{"compound": "gas-phase silylation reaction Ga(CH₃)₃ + Si₂Cl₆ → Ga(SiCl₃)(CH₃)₂ + SiCl₃CH₃", "method": "ωB97X-D3(BJ)", "ΔS‡(298 K, 1 bar) relative to separated reactants on the singlet surface [J/(mol K)]": -203.2, "ΔZPE‡ (singlet, relative to separated reactants) [kJ/mol]": 8.6}
{"compound": "gas-phase ligand exchange TaH3Cp2 + SiH3N(CH3)2 → TaH2(N(CH3)2)Cp2 + SiH4", "method": "ωB97X-D3(BJ)", "ΔS‡(298 K, 1 bar) relative to separated reactants on the singlet surface [J/(mol K)]": -213.3, "ΔZPE‡ (singlet, relative to separated reactants) [kJ/mol]": 13.1}
{"compound": "gas-phase protolysis MoH2(EtCp)2 + CH3OH → MoH2(CH3O)(EtCp) + EtCpH", "system": "EtCpH: 1-ethylcyclopentadiene", "method": "ωB97X-D3(BJ)", "ΔS‡(298 K, 1 bar) relative to separated reactants on the singlet surface [J/(mol K)]": -180.7, "ΔZPE‡ (singlet, relative to separated reactants) [kJ/mol]": -7.0}
{"compound": "gas-phase abstraction Sc(Me-amd)3 + CH3 → Sc(CH3NC(CH2)NCH3)(Me-amd)2 + CH4", "system": "Me-amd: N,N'-dimethylacetamidinate", "method": "ωB97X-D3(BJ)", "ΔS‡ (298 K, 1 bar, doublet path, vs. separated reactants) [J/(mol K)]": -146.4, "zero-point energy correction to the activation enthalpy from separated reactants (doublet pathway) [kJ/mol]": -0.8}